HgP2 (P-3m1) | r2SCAN+D4 | shear modulus 16 GPa | Young's modulus of elasticity 42 GPa
Er3AsS2 (Immm) | r2SCAN | shear modulus 60 GPa | Young's modulus of elasticity 150 GPa
Ga4Se3 (Pnnm) | r2SCAN+rVV10 | shear modulus 26 GPa | Young's modulus of elasticity 64 GPa
Cu3SbTe4 (I-42m) | r2SCAN | shear modulus 21 GPa | Young's modulus of elasticity 56 GPa
AcOCl (P4/nmm) | r2SCAN | shear modulus 34 GPa | Young's modulus of elasticity 89 GPa
TiAlGe (Cmcm) | r2SCAN | shear modulus 83 GPa | Young's modulus of elasticity 202 GPa
Ga5As3Se3 (Pmm2) | r2SCAN | shear modulus 31 GPa | Young's modulus of elasticity 77 GPa
CaCu2 (Fd-3m) | r2SCAN | shear modulus 17 GPa | Young's modulus of elasticity 48 GPa
AgZnGaS3 (I-42d) | r2SCAN | shear modulus 26 GPa | Young's modulus of elasticity 69 GPa
CaCu5 (P6/mmm) | r2SCAN | shear modulus 45 GPa | Young's modulus of elasticity 117 GPa
Li4Co3Sn3Nb2O16 (Cm) | r2SCAN+U | shear modulus 63 GPa | Young's modulus of elasticity 164 GPa
orthorhombic Ta3N5 | r2SCAN | shear modulus 109 GPa | Young's modulus of elasticity 286 GPa
La5In2Te2 (Cmce) | r2SCAN+rVV10 | shear modulus 21 GPa | Young's modulus of elasticity 54 GPa
Mg3HgO4 (Pmn2_1) | r2SCAN | shear modulus 38 GPa | Young's modulus of elasticity 103 GPa
Li6Mg (R-3) | r2SCAN | shear modulus 5 GPa | Young's modulus of elasticity 13 GPa
Ag2SnSe2S (Cmc21) | r2SCAN+rVV10 | shear modulus 11 GPa | Young's modulus of elasticity 31 GPa